[PBEsol on HSE06 geometries] zinc-blende InP in F-43m, O on P's site, charge 0, spin 1/2, about Td symmetry, nucleus: P with 4 In at 2.56 to 2.57 Å, 8.32 Å from the atom with the most spin, mean of 12 alike (remark: the isotropic part lacks core polarization; in a test radical the isotropic part was over 25% off the all-electron value): isotropic hfcc a(³¹P) = 25.8 MHz, ³¹P anisotropic hyperfine coupling constant b (A∥ = a + 2b) = 1.86 MHz
[DFT-HSE06] zinc-blende GaP in F-43m, O on P's site, charge 0, spin 1/2, about C3v symmetry, nucleus: P with 4 Ga at 2.36 to 2.38 Å, 8.03 Å from the atom with the most spin, mean of 6 alike (remark: the isotropic part lacks core polarization): isotropic hfcc a(³¹P) = 7.24 MHz, ³¹P anisotropic hyperfine coupling constant b (A∥ = a + 2b) = 0.71 MHz
[DFT-HSE06] zinc-blende SiGe in F-43m, P on Si's site next to interstitial H, an ordered alloy, charge +1, spin 1/2, about C3v symmetry, nucleus: P with 1 H at 1.50 Å and 3 Ge at 2.37 to 2.38 Å, part of the defect, 3.35 Å from the atom with the most spin (remark: this charge is never the stable one; the isotropic part lacks core polarization): isotropic hfcc a(³¹P) = 417 MHz, ³¹P anisotropic hyperfine coupling constant b (A∥ = a + 2b) = 81.0 MHz
[r²SCAN on HSE06 geometries] wurtzite gallium(III) nitride in P63mc, P_N-H_i complex, charge 0, spin 1/2, about Cs symmetry, nucleus: P with 1 H at 1.69 Å and 4 Ga at 2.22 to 2.27 Å, part of the defect, 1.69 Å from the atom with the most spin (remark: this charge is never the stable one; the isotropic part lacks core polarization): isotropic hfcc a(³¹P) = 315 MHz, ³¹P anisotropic hyperfine coupling constant b (A∥ = a + 2b) = 27.2 MHz
[r²SCAN on HSE06 geometries] rock-salt magnesia, P_O center, charge 0, spin 1/2, about D3d symmetry, nucleus: P with 6 Mg at 2.31 Å, part of the defect and with the most spin (remark: the isotropic part lacks core polarization): isotropic hfcc a(³¹P) = 56.6 MHz, ³¹P anisotropic hyperfine coupling constant b (A∥ = a + 2b) = 248 MHz
[PBEsol on HSE06 geometries] 4H-carborundum in P63mc, P_Si-O_i complex, 4H polytype, charge 0, spin 1/2, on the hexagonal site of Si, about Cs symmetry, nucleus: P with 1 O at 1.59 Å and 3 C at 1.81 to 1.83 Å, part of the defect and with the most spin (remark: this charge is never the stable one; the isotropic part lacks core polarization; in a test radical the isotropic part was over 25% off the all-electron value): isotropic hfcc a(³¹P) = 449 MHz, ³¹P anisotropic hyperfine coupling constant b (A∥ = a + 2b) = 74.4 MHz
[r²SCAN on HSE06 geometries] α-quartz SiO2 in P3221, Ga on Si's site next to P on Si's site, charge -1, spin 1/2, about C1 symmetry, nucleus: P with 4 O at 1.54 to 1.70 Å, part of the defect and with the most spin (remark: this charge is never the stable one; the isotropic part lacks core polarization): isotropic hfcc a(³¹P) = 3125 MHz, ³¹P anisotropic hyperfine coupling constant b (A∥ = a + 2b) = 137 MHz
[DFT-HSE06] wurtzite aluminium nitride in P63mc, P_Al center, charge +1, spin 1/2, about Cs symmetry, nucleus: P with 4 N at 1.75 to 1.84 Å, part of the defect and with the most spin (remark: this charge is never the stable one; the isotropic part lacks core polarization): isotropic hfcc a(³¹P) = 1042 MHz, ³¹P anisotropic hyperfine coupling constant b (A∥ = a + 2b) = 112 MHz